First-principles data

Calculations on the reaction Si-H* + ZrCl4 → Si-ZrCl3* + HCl (ligand exchange on a hydrogen-ended surface) on Si(111), with one H on each top Si atom (1.15 nm² cell) with r2SCAN+rVV10 yield a zero-point correction to the activation barrier (from the adsorbed state) of -0.06 eV, a zero-point correction to the transition-state energy (relative to the separated reactants) of -0.05 eV, a zero-point correction to the adsorption energy before reaction of 0.01 eV and a zero-point correction to the reaction energy (from the separated reactants to the separated products) of -0.05 eV.